DFT results

Crystal, Space group, Case, Theory, Remark, Result
Sr₂SeS₂, #12, -, DFT (r2SCAN), -, crystallographic density D_x 3.869 g/cm³; ⟨d_NN⟩ 2.745 Å; a 7.824 Å; unit-cell parameter b 5.754 Å; c lattice constant 6.154 Å; conventional unit-cell parameter β 99.49 deg
TaNbW2Mo8, P-1, +2.4% biaxial strain in the (100) plane, DFT (r2SCAN), -, a 5.222 Å; unit-cell parameter b 6.502 Å; c lattice constant 7.097 Å; crystallographic density D_x 11.86 g/cm³; ⟨d_NN⟩ 2.722 Å; smallest first-neighbour distance of tantalum 2.747 Å
SrTe₂, #15, -, DFT (r2SCAN), -, theoretical band gap 0.44 eV
Li2Ge2AsP, Pm, -, DFT-PBEsol, -, maximum zone-centre phonon frequency ω_max of the modelled cell 352.5 cm-1
Li3CeBi2, P-3m1, -, DFT (r2SCAN), -, maximum spin magnetic moment on a single atom 1.056 μ_B
BaSrLa₂F₁₀, #5, -, HISS+SOC, doubtful, m_h* (harmonic average over directions) 2.344 m_e
Na2AuPO4, I-42m, -, r²SCAN+D3(BJ)-ATM, -, m_h* (harmonic average over directions) 1.609 m_e
Ba₂Ga₄TeSe₇, #6, -, hybrid DFT (HSE06), -, crystallographic density D_x 4.819 g/cm³; ⟨d_NN⟩ 2.566 Å; a 6.367 Å; unit-cell parameter b 11.59 Å; c lattice constant 6.547 Å; conventional unit-cell parameter β 118.4 deg
InAl₃SbAs₃, #156, -, hybrid DFT (HSE06), -, ΔE_f -0.43 eV atom⁻¹
InGa₂AlSbP₃, #6, -, PET-OMAD-S (machine-learned potential), -, bulk modulus B_0 67 GPa
Tb2Mn3CoSi4, C222, -, DFT-PBEsol, -, DOS within ~0.4 eV of E_F 1.798 states/eV per atom; spin polarisation near the Fermi level -70.49 %; maximum zone-centre phonon frequency ω_max of the modelled cell 432.1 cm-1; maximum spin magnetic moment on a single atom 5.938 μ_B; mixing enthalpy with respect to I4/mmm TbMn₂Si₂ and I4/mmm TbCo₂Si₂ 21.89 meV per atom
Mg2TeSe, P4/mmm, 1 + 1 superlattice, MS-PBEl, -, average volume per atom 23.9 Å³ per atom
LaYMn₂Co₂P₄, #21, -, MACE-MPA-0 (machine-learned potential), -, lowest Γ-point phonon frequency excluding acoustic modes (imaginary reported as negative) 91.64 cm-1
ZrTiTa₂Si₂, #107, -, optB86b-vdW, -, DOS within ~0.4 eV of E_F 0.572 states/eV per atom
ZrGeSb, #129, -, DFT (r2SCAN), -, DOS within ~0.4 eV of E_F 0.326 states/eV per atom; maximum zone-centre phonon frequency ω_max of the modelled cell 211.3 cm-1
wurtzite GeC, P63mc, -, DFT (r2SCAN), -, crystallographic density D_x 5.904 g/cm³; ⟨d_NN⟩ 1.974 Å; a 3.220 Å; c lattice constant 5.301 Å; minimum nearest-neighbour distance for Ge 1.974 Å
Y₃Ru₂Ni, #123, biaxially strained by -1% in the (110) plane, hybrid DFT (HSE06), -, lowest Γ-point phonon frequency excluding acoustic modes (imaginary reported as negative) 61.68 cm-1
ScNi₂Si₂, #139, -, DFT-PBEsol, -, out-of-plane (c-axis) ρλ product 6.439 10⁻¹⁶ Ω m²
Zr₄CN₃, #139, -, r²SCAN+rVV10+SOC, -, average volume per atom 12.2 Å³ per atom
CsNa2InCl6, R3, -, optB88-vdW, doubtful, m_h* (harmonic average over directions) 3.738 m_e
PbSn₂HgTe₄, #10, -, PET-OMat-S (machine-learned potential), -, isotropic shear modulus μ (Hill approximation) 13.00 GPa; E_VRH 35.06 GPa; Poisson's ratio ν_H in the Hill approximation 0.349; longitudinal wave velocity of the polycrystalline aggregate 2.756 km s⁻¹; shear sound speed (polycrystalline) 1.328 km s⁻¹; Debye temperature from elastic wave velocities 139.2 K
Ti₂Ge, #140, -, DFT-PBEsol, -, lowest Γ-point phonon frequency excluding acoustic modes (imaginary reported as negative) 118.8 cm-1
Ga₂SSe₂, #44, "+2% (001) biaxial strain, out-of-plane dimension fixed", DFT-PBEsol, -, E_strained − E_unstrained 4.455 meV per atom; mean biaxial stress (tension positive) 1.665 GPa
Ga₄Se₃S₅, #1, biaxially strained by -2.4% in the (001) plane, DFT-PBEsol, doubtful, mean electronic dielectric constant ε_∞ 8.765; n_∞ (orientational average) 2.961